Calculated properties

r2SCAN run on K2YSbS4 (P2/m) finished: lattice parameter along the a axis = 7.049 Å, lattice parameter b = 4.040 Å, lattice constant c = 7.660 Å